Calculated properties

Task: estimate the PBEsol result for an α-In2Se3-type monolayer of In2S3 (at +2% biaxial strain, relaxed from a polar start, fourfold metal below and sixfold above) (remark: not checked against measurements).
Answer: calculated band gap 1.09 eV

Q: What does HSE06 on r2SCAN+rVV10 geometries give for zinc-blende-type Al0.67Sc0.33N alloyed with B at a cation fraction of 8.33% (zero pressure, one Al28Sc16B4N48 SQS) (remark: this method missed its lab check)?
A: The calculated band gap (counting any defect levels) is 2.87 eV.

Task: estimate the DD-PBE0 on r2SCAN+rVV10 geometries result for Hf-substituted perovskite SrTiO3 (7 Hf on Ti sites per 8 formula units) (one special quasirandom structure, stress-free, space group P-1) (remark: not checked against measurements).
Answer: calculated band gap 5.20 eV

Q: What does HSE06 on r2SCAN+rVV10 geometries give for calcium and silicon co-doped GaN, hexagonal BN-like polymorph with planarity enforced, 12.5% and 12.5% of cation sites respectively (zero pressure, one Ga36Ca6Si6N48 SQS) (remark: this method missed its lab check)?
A: The calculated band gap (counting any defect levels) is 2.45 eV.

Task: estimate the HSE06 result for polar orthorhombic (Pca21) HfO2 with Mg on 3.12% of the cation sites and compensating vacancies on 1.56% of the O sites (stress-free, one quasi-random Hf31MgO63 cell) (remark: not checked against measurements).
Answer: calculated band gap (counting any defect levels) 5.42 eV

Q: What does HSE06 on r2SCAN+rVV10 geometries give for polar orthorhombic (Pca21) ZrO2 with Y on 6.25% of the cation sites and compensating vacancies on 1.56% of the O sites ((111) film at -3% biaxial strain, one quasi-random Zr30Y2O63 cell, uniform polarization reversal with oxygen crossing the cation planes, through Pbcm)?
A: The calculated band gap (at the transition state) is 4.49 eV.

Q: What does HSE06 on r2SCAN+rVV10 geometries give for magnesium and tantalum co-doped AlN, hexagonal BN-like polymorph with planarity enforced, 33.3% and 16.7% of cation sites respectively (zero pressure, one Al24Mg16Ta8N48 SQS) (remark: this method missed its lab check)?
A: The calculated band gap (counting any defect levels) is 2.30 eV.

Task: estimate the HSE06 on r2SCAN+rVV10 geometries result for antipolar orthorhombic (Pbca) ZrO2 with La on 12.5% of the cation sites and compensating vacancies on 3.12% of the O sites, with the dopants filling adjacent cation planes in turn, normal to the polar phase's a axis (variable-cell relaxation to zero stress, Zr28La4O62 supercell) (remark: not checked against measurements).
Answer: calculated band gap (counting any defect levels) 5.19 eV

Q: What does HSE06 on r2SCAN+rVV10 geometries give for (Zn, W)-codoped w-AlN with Zn on 25% and W on 8.33% of cation sites (zero pressure, one Al32Zn12W4N48 SQS) (remark: this method missed its lab check)?
A: The calculated band gap (counting any defect levels) is 1.09 eV.

Task: estimate the HSE06 on r2SCAN+rVV10 geometries result for monoclinic (P21/c) ZrO2 with Ce on 3.12% of the cation sites (stress-free, one quasi-random Zr31CeO64 cell) (remark: not checked against measurements).
Answer: calculated band gap (counting any defect levels) 4.11 eV

Q: What does HSE06 on r2SCAN+rVV10 geometries give for α-PbO2-type TiO2 with 1 In for Ti and 1 V for Ti in 8 formula units (lowest arrangement found, stress-free, space group P1) (remark: not checked against measurements; the α-PbO2-type cell's phonons weren't tested)?
A: The calculated band gap is 3.64 eV.

Q: What does HSE06 on r2SCAN+rVV10 geometries give for wurtzite GaN with Sc on 25% of the cation sites, with the dopants filling adjacent basal planes in turn (stress-free, Ga36Sc12N48 cell, lowest unconstrained path found for polarization reversal in 48 formula units)?
A: The calculated band gap (at the transition state) is 3.30 eV.

Task: estimate the HSE06 on r2SCAN+rVV10 geometries result for cation-anion co-doped m-HfO2 (P21/c), La on 12.5% of cation sites, F on 6.25% of anion sites (zero pressure, one Hf28La4O60F4 SQS) (remark: not checked against measurements).
Answer: calculated band gap (counting any defect levels) 5.94 eV

Task: estimate the DD-PBE0 on r2SCAN+rVV10 geometries result for rutile TiO2 with 2 Ga for Ti and 2 Cl for O in 8 formula units (lowest arrangement found, stress-free, space group Cm) (remark: not checked against measurements).
Answer: calculated band gap 3.87 eV

Q: What does HSE06 on r2SCAN+rVV10 geometries give for the antipolar Pbca polymorph of HfO2 co-substituted with lanthanum (3.12% of metal sites) and scandium (3.12% of metal sites) and compensated by oxygen vacancies (1.56% of oxygen sites) (zero pressure, one Hf30LaScO63 SQS) (remark: not checked against measurements)?
A: The calculated band gap (counting any defect levels) is 5.24 eV.

Task: estimate the HSE06 on r2SCAN+rVV10 geometries result for polar orthorhombic ZrO2 (space group Pca2_1) with 6.25% of the cations replaced by Ga and 6.25% by Nb (zero pressure, one Zr28Ga2Nb2O64 SQS) (remark: not checked against measurements).
Answer: calculated band gap (counting any defect levels) 4.73 eV